Calculated properties

With r2SCAN meta-GGA, we obtain for O substituting for C (next to 2 Nb and 4 Ta) in orthorhombic TaNbCN (space group Pmm2, No. 25) (sublattice concentration 1/8) a density of states within about 0.4 eV of the Fermi energy of 0.424 states/eV per atom. With WC, we obtain for CGe2Si5 (space group R3m) a density of states within about 0.4 eV of the Fermi energy of 0.100 states/eV per atom. With DFT (PBEsol), we obtain for a neutral H interstitial defect in orthorhombic Hf3C2N (space group Immm, No. 71) (simulation box of 30 atoms) a density of states within about 0.4 eV of the Fermi energy of 0.196 states/eV per atom. Calculations on N substituting for C (next to 3 Hf and 3 Ti) in trigonal Hf2TiC3 (hafnium titanium carbide) (space group P-3m1, No. 164) (sublattice concentration 1/12) with DFT (PBE) yield a density of states within about 0.4 eV of the Fermi energy of 0.168 states/eV per atom. Calculations on Ti2HfCN2 (space group P-3m1) with DFT (PBEsol) yield a density of states within about 0.4 eV of the Fermi energy of 0.327 states/eV per atom. Calculations on F substituting for O in Hf3O (space group R-3c) (1 in 8) with DFT (PBE) yield a density of states within about 0.4 eV of the Fermi energy of 0.498 states/eV per atom. With DFT (PBEsol), we obtain for P substituting for N (site 4 of 4) in hexagonal W3Mo5N8 (tungsten molybdenum nitride) (space group P-6m2, No. 187) (with 4.17% phosphorus) a density of states within about 0.4 eV of the Fermi energy of 0.409 states/eV per atom. Calculations on neutral Mo on the W site in rhombohedral W-Mo compound WMo3 (space group R-3m, No. 166) (simulation box of 32 atoms) with DFT (PBE) yield a density of states within about 0.4 eV of the Fermi energy of 0.602 states/eV per atom. With revPBE+U, we obtain for O substituting for N (next to 3 Ti and 3 W) in trigonal Ti2TaWN4 (titanium tantalum tungsten nitride) (space group P3m1, No. 156) (sublattice concentration 1/16) a density of states within about 0.4 eV of the Fermi energy of 0.383 states/eV per atom. With r2SCAN+rVV10, we obtain for rhombohedral TiZrCN (space group R3m, No. 160) a density of states within about 0.4 eV of the Fermi energy of 0.287 states/eV per atom. With DFT (PBE), we obtain for orthorhombic ScCoSi (scandium cobalt silicide) (space group Pnma, No. 62) a density of states within about 0.4 eV of the Fermi energy of 0.593 states/eV per atom. With rev-vdW-DF2, we obtain for a neutral W vacancy in hexagonal NbW2SnS8 (niobium tungsten tin sulfide) (space group P-6m2, No. 187) (simulation box of 36 atoms) a density of states within about 0.4 eV of the Fermi energy of 0.299 states/eV per atom. Calculations on In substituting for Pb in rhombohedral Mg-Au-Pb-Sn compound MgAu2PbSn2 (space group R3m, No. 160) (sublattice concentration 1/4) with DFT (PBE) yield a density of states within about 0.4 eV of the Fermi energy of 0.378 states/eV per atom. With DFT (PBEsol), we obtain for an atomically thin sheet of TiMoTe4 (titanium molybdenum telluride) a density of states within about 0.4 eV of the Fermi energy of 0.697 states/eV per atom. With DFT (PBE), we obtain for a neutral Si vacancy in β-SrSi2 (space group I41/amd) (30-atom cell) a density of states within about 0.4 eV of the Fermi energy of 0.343 states/eV per atom. With DFT-LDA, we obtain for Zr substituting for Hf (next to 4 C and 2 N) in TiHfCN (space group P4mm) (12.5% Zr) a density of states within about 0.4 eV of the Fermi energy of 0.263 states/eV per atom.